Calculated properties

According to PBEsol, a (11-20)-oriented ilmenite-type zinc tin trioxide surface (R-3) (10.6 Å film) (remark: doubtful: the cell isn't fully relaxed) has an ionization energy of 7.05 eV. According to HSE06+D3(BJ), Mo3Re2S7Te3 (Cm) has a computed smallest direct gap of 0.987 eV. At the PBEsol level, a (10-10)-oriented Ca4Zn3Sn surface (R-3m) (7.5 Å film) shows a γ_surf of 0.84 J m-2. At the BEEF-vdW level, Ti3Cu2Al4 (C2/m) shows an electronic DOS in a window of about ±0.2 eV centered on the Fermi energy of 0.630 states/eV per atom. At the PBEsol+DMFT level, a (010)-oriented RhPtGe2 surface (Pmn21) (5.5 Å film) shows a largest persistent d-electron local moment in the paramagnet of 0.070 μB, a maximum instantaneous local moment of a d shell of 1.163 μB and an effective mass enhancement of 1.044. According to LDA (VWN), the (10-10) surface of Y3IrAu2In3 (P-62m) (13.2 Å film) has a computed energy gap of 0.00 eV. According to r2SCAN, a (100)-oriented SrAs surface (Immm) (13.7 Å film) has a γ_surf of 0.70 J m-2. According to HSE06, a (110)-oriented YAg2Al surface (Fm-3m) (11.9 Å film) has a computed energy gap of 0.00 eV. At the r2SCAN level, a (110)-oriented Sr3PbTe4 surface (P4/mmm) (13.1 Å film) shows an ionization energy of 4.80 eV. At the PBEsol level, a (101)-oriented Ti5Ga3 surface (I4/mcm) (4.4 Å film) shows an electronic DOS in a window of about ±0.2 eV centered on the Fermi energy of 1.305 states/eV per atom and a maximum atom-resolved spin moment of 0.000 μB. At the HSE06 level, a (10-10)-oriented MgLaIr2Ge2 surface (P-3m1) (7.5 Å film) shows a computed energy gap of 0.00 eV. According to PBEsol, a (0001)-oriented Ru6Pt surface (R-3m) (15.4 Å film) has an electronic DOS in a window of about ±0.2 eV centered on the Fermi energy of 1.113 states/eV per atom.